Simulation summary

CaFeSi3 (space group I4mm)
functional: DFT (r2SCAN)
interband contribution to ε$_2$ at 3 eV: 12
interband contribution to ε$_2$ at 5 eV: 12

PtPdLa$_2$Sb$_2$ (space group P3m1)
functional: r²SCAN+rVV10
EFG V$_{zz}$ (Pd): 14.0 ×10²¹ V/m²
Pd-site field-gradient asymmetry parameter: 0.00
Pd quadrupolar coupling magnitude: 223 MHz
highest NQR transition frequency for Pd: 66.8 MHz